[rev-vdW-DF2] ZrNCl [R-3m, #166], 2D sheet, 1L: cleavage energy = 0.2 J/m2
[PET-MAD-S 1.6+D3(BJ) (machine-learned potential)] bulk Janus 3R-MoSSe, 2D sheet, 1L: cleavage energy = 0.5 J/m2